Calculated properties

Formula & Space group & Case & Theory & Result \\
\hline
BaCa$_{15}$Ge$_{16}$O$_{48}$ & No. 8 & - & r2SCANh & calculated E$_{gap}$ 3.5 eV \\
CaYCuAs$_2$ & No. 186 & (10$\bar{1}$3) face & r2SCAN meta-GGA & E$_{surf}$ 1.1 J/m^2 \\
CuGeAsS & No. 160 & - & r2SCAN+rVV10 & mass per unit volume 5.10 g/cm3; decomposition energy ΔE$_d$ (compound minus competing phases) -18 meV per atom; cohesive energy per atom 3.84 eV atom⁻¹; total DOS at the Fermi energy 0.03 per eV per atom \\
LaRhPdGe$_2$ & No. 129 & - & r2SCAN meta-GGA & average volume per atom 19 Å³ per atom \\
GdIn$_3$ & No. 221 & - & r2SCAN meta-GGA & average energy of a set of vacancies 0.78 eV \\
C49 titanium disilicide & No. 63 & (130) face & r2SCAN+rVV10 & E$_{surf}$ 2.0 J/m^2 \\
Sr$_2$Zn$_5$Ga$_3$ & No. 99 & - & r2SCAN meta-GGA & modulus of elasticity in shear 36 GPa; elastic modulus (E) 89 GPa \\
CaMg$_6$Ga$_2$ & No. 166 & - & r2SCAN meta-GGA & net spin moment 0.0 μ_B/atom \\
Ni$_5$Si$_2$ & No. 66 & fluorine at an interstitial site & r2SCAN meta-GGA & interstitial fluorine binding energy 0.41 eV; volume occupied by a single inserted F atom 8.5 Å3; change in total magnetization of the cell upon insertion of one F atom 0.00 Bohr magnetons \\
CaAg$_2$Te$_2$ & No. 164 & - & HSE06 with spin-orbit coupling where it matters, averaged at 300 K, over all directions & avg. m$_h$* at the HSE06 level 0.38 m_0 \\
ScSbO$_4$ & No. 14 & - & HSE06 hybrid DFT & average volume per atom 12 Å³ per atom \\
Bi3SbTe6 & R3m & (11-20) surface, slab: large & the study of adsorption in HSE06+D4 (starting from r2SCAN+rVV10's structures) & CO adsorption energy (HSE06+D4) -0.25 eV \\